r2SCAN predicts that Cu substituting for Al at the coincidence interface of Al-terminated θ-CuAl2(001) with Ti(0001) (substituting on the most compressed Al site, one antisite atom per 1.08 nm², matched at 3:15 surface cells, rotated by 15°, Ti strained by 0.1% and -3.6%) (remark: not checked against measurements; an idealized interface, with no sites tried inside the Ti; the partner has distorted; may not be fully relaxed; the host has moments that may be an artifact; the interface was relaxed in a higher electronic state) has an impurity segregation energy with respect to a substitutional lattice site in bulk CuAl2 (negative if bound) of -0.37 eV.
r2SCAN+rVV10 predicts that MoOCl4 adsorbed on a full inhibitor layer of butanal (bound by butanal → C4H7O* + ½ H2; 4.0 per nm²), less one molecule per cell, on bare W(110) (1.48 nm² cell) has a shortest Mo–O distance between the molecule and an inhibitor (Mo in the molecule, O in the inhibitor) of 2.43 angstrom, a closest Cl···W contact, Cl of the molecule to W of the surface of 2.43 angstrom, a closest O···W contact, O of the molecule to W of the surface of 1.93 angstrom, a vertical position of the precursor's Mo atom relative to the topmost non-hydrogen atom of the unperturbed layer, positive above of -1.2 angstrom and an adsorbate net charge from Bader analysis of -1.28 e.
RPBE ΔSCF on r2SCAN+rVV10 geometries gives a surface Mo atom (bonded to 10 Mo, and to Cl of the adsorbate; level with the adsorbate-free surface's top heavy atom; one of 7 alike) beside the adsorbed product of the step WCl5 → WCl4* + Cl* on clean Mo(110) (surface concentration Γ = 0.89 nm⁻²) (remark: its lab check passed, but had no case like this; the product may have lower forms) a Mo 3d5/2 BE (vs. EF, one-point calibration to experiment) of 227.70 eV and a Mo 3d5/2 binding energy shift relative to the substrate peak of -0.20 eV.
rev-vdW-DF2 predicts that the O_Si defect 0.3 Å beneath the Ni/Si-terminated (111) surface of NiSi (shortest axis b, longest axis c, oxygen relaxes out of the lattice site) (remark: this method missed its lab check on pure metals; reference state: a whole plane shifted sideways, so it may depend on the slab's size) has an energy of the impurity at this site relative to the same kind of site 4.9 Å deep (negative means more stable here) of -2.62 eV.